DFT results

r2SCAN meta-GGA predicts that the (110) surface of CuAu3 (Pm-3m) (ending in half a plane of CuAu over 2 Au) has an E_vac − EF of 4.9 eV.
HSE06 hybrid DFT gives As diffusing interstitially in hafnium dioxide (monoclinic, charge state -1) (remark: this method missed its lab check) an Em in the (1 0 0) plane of 1.75 eV.
r²SCAN+rVV10 predicts that a (100)-oriented surface of Ba4InP4 (P42/nmc, No. 137) (Ba (out of BaP) termination above P (out of BaP) and Ba2InP2) has a directionally averaged tensile surface stress of 0.3 N/m.
r2SCAN meta-GGA predicts that a randomly mixed alloy of Ca0.875Sr0.125SnO3 (Pnma, No. 62) has a mean Ca–O NN distance of 2.54 angstrom and a mean Sr–O NN distance of 2.61 angstrom.
r²SCAN with HSE06 band edges predicts that Ca-site Dy in calcium chromate(VI) (I41/amd, No. 141) (in the growth regime where the defect forms most readily) (remark: further charges may be stable; Its formation energy is below zero at every Fermi level, so either the crystal takes up this defect in bulk, or a competing phase that would limit it isn't listed) has an energy of formation for net charge +1 with the electron chemical potential at the VBM of -2.72 eV and an energy of formation for net charge 0 with the electron chemical potential at the VBM of -0.15 eV.
HSE06 hybrid DFT predicts that C on As's site next to a vacancy of Al in zinc-blende AlAs (F-43m) (remark: C_As–v_Al can rearrange into a lower defect; shallow levels aren't counted) has a most negative stable charge state of -3 e.
r²SCAN with HSE06 band edges gives N-site S in beta-germanium(IV) nitride (P63/m, No. 176) (6h site at (0.33, 0.3, 0.25)) (remark: further charges may be stable) an emission FWHM at 300 K for hole capture in charge state 0 of 0.77 eV.
r²SCAN+rVV10 with HSE06 band edges predicts that Sr-site La in Sb2SrZn2 (P-3m1, No. 164) (in the growth regime where the defect forms most readily) has an energy of formation for net charge +1 with the electron chemical potential at the VBM of 0.16 eV and an energy of formation for net charge 0 with the electron chemical potential at the VBM of 0.54 eV.